First-principles data

Within r2SCAN+U, Pb₃Mn₅V₂O₁₆ (space group P3̄m1) is found to have a m_h (∥ ab) of 6.2 m_0. β-dinickel diphosphate was studied in r2SCAN+U, where its m_h* (13° from c*) equals 3.5 m_0, its b-axis hole effective mass equals 5.3 m_0 and its hole band mass in a direction inclined at 13° to [100] equals 8.2 m_0. MgZnMn₂O₆ (space group R3) was studied in r2SCAN+U, where its m_h (∥ ab) equals 3.9 m_0 and its c-axis hole effective mass equals 4.0 m_0. Within r2SCAN meta-GGA, NaGaSi₂O₆ clinopyroxene is found to have a b-axis hole effective mass of 2.7 m_0, a hole eff. mass (10° from c) of 3.2 m_0 and an effective mass of holes at 10° to the bc-plane normal of 12 m_0. Within r2SCAN meta-GGA, Cd₂OSe (space group I4̄2d) is found to have a m_h (∥ ab) of 2.9 m_0 and a c-axis hole effective mass of 0.44 m_0. C₁₀H₉BrCuNS (space group P1̄) was studied in r2SCAN+rVV10, where its hole effective mass m_h* at 14° to the [011] axis equals 23 m_0. Within r2SCAN meta-GGA, Ga₂GeO₄ (space group Ama2) is found to have a b-axis hole effective mass of 2.2 m_0, a c-axis hole effective mass of 2.5 m_0 and a m_h* along a of 7.3 m_0. Within r2SCAN+rVV10, C₄H₇N₅O (space group P1̄) is found to have a hole band mass in a direction inclined at 11° to [100] of 1.8 m_0, a hole eff. mass (8° from c) of 4.9 m_0 and a hole mass 3° off the (010) normal of 28 m_0.